{"compound": "Pr5Sn3", "space_group": "P6_3/mcm", "method": "r2SCAN", "remark": "4f moments left out; the magnetic order is undecided", "magnetic moment [μB/atom]": 0.1}
{"compound": "Cs3OCl", "space_group": "Pnma", "method": "r2SCAN", "magnetic moment [μB/atom]": 0.0}
{"compound": "Ba2Ag2VF12", "space_group": "P-1", "method": "r²SCAN+U", "magnetic moment [μB/atom]": 0.0}
{"compound": "Cs2HfO3", "space_group": "Cmcm", "method": "HSE06", "magnetic moment [μB/atom]": 0.0}
{"compound": "Fe3Si", "space_group": "Fm-3m", "method": "r2SCAN", "magnetic moment [μB/atom]": 1.6, "observed": "saturation moment per atom = 1.21 μB (D0_3 (AlFe3 type), 6.5 K)"}
{"compound": "Mn3Pt7", "space_group": "Cmmm", "method": "r2SCAN", "magnetic moment [μB/atom]": 0.0}
{"compound": "(C5H9N2)(HF2)", "space_group": "P2_1/m", "method": "r²SCAN+rVV10", "magnetic moment [μB/atom]": 0.0}
{"compound": "KAg9Al2", "space_group": "I4_1/amd", "method": "r2SCAN", "magnetic moment [μB/atom]": 0.0}
{"compound": "full-Heusler Li2TlBi", "method": "r2SCAN", "magnetic moment [μB/atom]": 0.0}
{"compound": "MnNi6As", "space_group": "Fm-3m", "method": "r2SCAN", "magnetic moment [μB/atom]": 0.9}
{"compound": "LiMn(CO3)2", "space_group": "P-1", "method": "r2SCAN", "magnetic moment [μB/atom]": 0.0}
{"compound": "mullite-type YMn2O5", "method": "HSE06", "magnetic moment [μB/atom]": 0.0}
{"compound": "SbPO4", "space_group": "P2_1/m", "method": "HSE06+D3", "magnetic moment [μB/atom]": 0.0}
{"compound": "HgCdSeS", "space_group": "R3m", "method": "r2SCAN", "magnetic moment [μB/atom]": 0.0}
{"compound": "Sc2O3", "space_group": "R-3c", "method": "SCAN", "magnetic moment [μB/atom]": 0.0}
{"compound": "Mn2CoB2", "space_group": "Cmmm", "method": "r2SCAN", "magnetic moment [μB/atom]": 1.4}
{"compound": "Ba2SrY2Cu2PtO10", "space_group": "C2/m", "method": "r²SCAN+U+rVV10", "magnetic moment [μB/atom]": 0.0}
{"compound": "Zr2GaN", "space_group": "P63/mmc", "method": "r2SCAN", "magnetic moment [μB/atom]": 0.0}
{"compound": "BaAs2", "space_group": "Pc", "method": "r²SCAN+rVV10", "magnetic moment [μB/atom]": 0.0}
{"compound": "Ba2Sr2Bi2O", "space_group": "I4/mmm", "method": "r²SCAN+rVV10", "magnetic moment [μB/atom]": 0.0}
{"compound": "Fe3Pd13", "space_group": "Amm2", "method": "r2SCAN", "magnetic moment [μB/atom]": 0.9}
{"compound": "PdThSe2", "space_group": "P3m1", "method": "rev-vdW-DF2", "magnetic moment [μB/atom]": 0.0}
{"compound": "CsCuO2", "space_group": "Cmcm", "method": "r²SCAN+U", "magnetic moment [μB/atom]": 0.0}
{"compound": "FeZrF6", "space_group": "P-1", "method": "r²SCAN+U", "magnetic moment [μB/atom]": 0.0}